DFT results

r²SCAN predicts that Rb$_2$PdF$_5$ (No. 123) ((100) plane strained biaxially by +2.4%, remaining dimensions unchanged) (remark: without LO-TO splitting) has a highest zone-center phonon frequency of 538 cm⁻¹.